First-principles data

A C–C defect pair (C_Si–C_Si) in beta-Si3N4 (P6_3/m) (total magnetic moment 0 μB for q = 0 and 1 μB for q = -1, metastable configuration at q = 0) was studied in HISS + one-dimensional multiphonon theory with HSE06 coupling (remark: one charge is never the lowest (negative U); the pair isn't bound at some charges; other routes probably dominate; such values missed their lab check badly, and real capture can be far faster), where its direct multiphonon capture cross-section at 300 K (electron capture at charge 0) equals 2.3e-23 cm² and its direct multiphonon capture cross-section at 300 K (hole capture at charge -1) equals 5.3e-21 cm².
Within HISS + one-dimensional multiphonon theory with HSE06 coupling, C on O's site in monoclinic ZrO2 (P21/c) (on the O site with 3 Zr neighbours at a mean 2.09 Å, net spin 1 μB at charge +1 and 0 μB at charge 0, in a metastable form at charge 0) (remark: one charge is never the lowest (negative U); other routes probably dominate; depends on where the coupling is taken; such values missed their lab check badly, and real capture can be far faster) is found to have a direct multiphonon capture cross-section at 300 K (electron capture at charge +1) of 1.5e-17 cm².
Within HSE06 + one-dimensional multiphonon theory, a substitutional Sb impurity at the N site (Sb_N) in wurtzite AlN (P6_3mc) (total spin moment of 2 μB in the +2 charge state and 1 μB in the +1 charge state) (remark: the spin is unsure; from an extrapolated curve; other routes probably dominate; such values missed their lab check badly, and real capture can be far faster) is found to have a direct multiphonon capture cross-section at 300 K (hole capture at charge +1) of 8.8e-23 cm², a direct multiphonon capture cross-section at 150 K (hole capture at charge +1) of 7.3e-24 cm², a direct multiphonon capture cross-section at 450 K (hole capture at charge +1) of 3.8e-22 cm², a direct multiphonon capture coefficient at 300 K (hole capture at charge +1) of 8.2e-16 cm³/s and an activation energy of the capture cross-section near 300 K (hole capture at charge +1) of 0.09 eV.
Sb on Hf's site in HfZrO4 (Pc) (net spin 1 μB at charge -2 and 0 μB at charge -3, in a metastable form at charge -2) was studied in HISS + one-dimensional multiphonon theory with HSE06 coupling (remark: one charge is never the lowest (negative U); the same atoms are lower as another defect; such values missed their lab check badly, and real capture can be far faster), where its direct multiphonon capture cross-section at 300 K (electron capture at charge -2) equals 7.8e-19 cm².
Within HSE06 + one-dimensional multiphonon theory, a substitutional Co impurity at the Al site (Co_Al) in rhombohedral perovskite LaAlO3 (total magnetic moment 0 μB for q = 0 and 1 μB for q = -1, metastable configuration at q = -1) (remark: a lower electronic state was found; from an extrapolated curve; such values missed their lab check badly, and real capture can be far faster) is found to have a direct multiphonon capture cross-section at 300 K (electron capture at charge 0) of 6.8e-18 cm², a direct multiphonon capture cross-section at 150 K (electron capture at charge 0) of 5e-18 cm², a direct multiphonon capture cross-section at 450 K (electron capture at charge 0) of 1.1e-17 cm², a direct multiphonon capture coefficient at 300 K (electron capture at charge 0) of 1e-10 cm³/s and an activation energy of the capture cross-section near 300 K (electron capture at charge 0) of 0.03 eV.
Within HISS + one-dimensional multiphonon theory with HSE06 coupling, F on O's site next to interstitial H in alpha-quartz SiO2 (P3221) (net spin 1 μB at charge +1 and 0 μB at charge 0) (remark: one charge is never the lowest (negative U); one vibration describes it poorly; from an extrapolated curve; other routes probably dominate; such values missed their lab check badly, and real capture can be far faster) is found to have a direct multiphonon capture cross-section at 300 K (hole capture at charge 0) of 2e-16 cm².
A Sn–N defect pair (Sn_Ga–N_O) in monoclinic Ga1 In1 O4 Zn1 (P2/m) (cation-ordered structure, O site coordinated by 2 Ga + 2 Zn, average distance 2.03 Å, total magnetic moment 1 μB for q = +1 and 0 μB for q = 0, metastable configuration for q = 0) was studied in DD-r2SCAN + one-dimensional multiphonon theory with HSE06 coupling (remark: other routes probably dominate; depends on where the coupling is taken; such values missed their lab check badly, and real capture can be far faster), where its direct multiphonon capture cross-section at 300 K (electron capture at charge +1) equals 4.5e-16 cm².
Within DD-r2SCAN + one-dimensional multiphonon theory with HSE06 coupling, a C–Sc defect pair (C_i–Sc_Si) in 4H-SiC (P6_3mc) (quasi-cubic Si site, spin moment 0 μB in charge state +1 and 1 μB in charge state 0) (remark: from an extrapolated curve; other routes probably dominate; such values missed their lab check badly, and real capture can be far faster) is found to have a direct multiphonon capture cross-section at 300 K (electron capture at charge +1) of 1.4e-18 cm².